First-principles data

Calculations on Zn3Mg3S2Se4 (space group Cm) with r2SCAN meta-GGA yield an energy of formation of -1.19 eV/atom.
With r²SCAN+SOC, we obtain for NaAg2ScCl6 (space group R3) an energy of formation of -1.65 eV/atom.
With GGA-PBEsol, we obtain for Co9CuPd2 (space group Immm) an energy of formation of 0.10 eV/atom.
With r2SCAN meta-GGA, we obtain for MoWSe6 (space group C2/m) an energy of formation of -0.26 eV/atom.